ferroelectric Pca2_1 HfO2(001) film sandwiched between Mo(110) electrodes under short-circuit conditions, 8 cation planes thick, bcc Mo strained to fit the film, abrupt single-domain model, polarization counted from cubic fluorite, with 1/2 H added for each outermost cation at its top interface, polarized toward the top interface, planes counted from the interface that the polarization points away from by r2SCAN+rVV10 (remark: not checked against measurements) -> out-of-plane polar cation–anion displacement in cation layer 2 0.28 Å, out-of-plane polar cation–anion displacement in cation layer 3 0.30 Å, out-of-plane polar cation–anion displacement in cation layer 4 0.30 Å, out-of-plane polar cation–anion displacement in cation layer 5 0.30 Å, out-of-plane polar cation–anion displacement in cation layer 6 0.30 Å, out-of-plane polar cation–anion displacement in cation layer 7 0.31 Å
ferroelectric Pca2_1 Hf0.5Zr0.5O2(001) film sandwiched between Mo(110) electrodes under short-circuit conditions, 8 cation planes thick, ordered alloy, bcc Mo strained to fit the film, abrupt single-domain model, polarization counted from cubic fluorite, with Zr in place of all the outermost cations at its top interface, polarized toward the top interface, planes counted from the interface that the polarization points away from by r2SCAN+rVV10 (remark: not checked against measurements) -> out-of-plane polar cation–anion displacement in cation layer 2 0.30 Å, out-of-plane polar cation–anion displacement in cation layer 3 0.31 Å, out-of-plane polar cation–anion displacement in cation layer 4 0.31 Å, out-of-plane polar cation–anion displacement in cation layer 5 0.32 Å, out-of-plane polar cation–anion displacement in cation layer 6 0.32 Å, out-of-plane polar cation–anion displacement in cation layer 7 0.33 Å
a shorted capacitor of wurtzite Al0.67Sc0.33N (0001) between Ru(0001) electrodes, 8 cation planes thick, ordered alloy with zigzag chains of the rarer cation, hcp Ru strained to fit the film, abrupt single-domain model, with 1/3 N removed for each outermost cation at its top interface, polarized away from the top interface, planes counted from the interface that the polarization points away from by r2SCAN+rVV10 (remark: not checked against measurements) -> out-of-plane polar cation–anion displacement in cation layer 2 0.51 Å, out-of-plane polar cation–anion displacement in cation layer 3 0.52 Å, out-of-plane polar cation–anion displacement in cation layer 4 0.52 Å, out-of-plane polar cation–anion displacement in cation layer 5 0.52 Å, out-of-plane polar cation–anion displacement in cation layer 6 0.52 Å, out-of-plane polar cation–anion displacement in cation layer 7 0.51 Å
short-circuited TiN(111)/Hf0.5Zr0.5O2(001)/TiN(111) capacitor with a polar Pca2_1 film and Ti-terminated electrodes, 8 cation planes thick, ordered alloy, rock-salt TiN strained to fit the film, abrupt single-domain model, polarization counted from cubic fluorite, with Zr in place of all the outermost cations at its top interface, polarized away from the top interface, planes counted from the interface that the polarization points away from by r2SCAN+rVV10 (remark: not checked against measurements; the film became distorted at an interface) -> out-of-plane polar cation–anion displacement in cation layer 2 0.25 Å, out-of-plane polar cation–anion displacement in cation layer 3 0.26 Å, out-of-plane polar cation–anion displacement in cation layer 4 0.26 Å, out-of-plane polar cation–anion displacement in cation layer 5 0.26 Å, out-of-plane polar cation–anion displacement in cation layer 6 0.26 Å, out-of-plane polar cation–anion displacement in cation layer 7 0.17 Å
ferroelectric Pca2_1 Hf0.5Zr0.5O2(001) film sandwiched between Nb(110) electrodes under short-circuit conditions, 8 cation planes thick, ordered alloy, bcc Nb strained to fit the film, abrupt single-domain model, polarization counted from cubic fluorite, polarized from bottom to top, with one O moved from the film's outermost layer into the electrode at the top interface, one per 79 Å², neutral cell, planes counted from the interface that the polarization points away from by r2SCAN+rVV10 (remark: not checked against measurements) -> out-of-plane polar cation–anion displacement in cation layer 2 0.27 Å, out-of-plane polar cation–anion displacement in cation layer 3 0.28 Å, out-of-plane polar cation–anion displacement in cation layer 4 0.28 Å, out-of-plane polar cation–anion displacement in cation layer 5 0.29 Å, out-of-plane polar cation–anion displacement in cation layer 6 0.29 Å, out-of-plane polar cation–anion displacement in cation layer 7 0.29 Å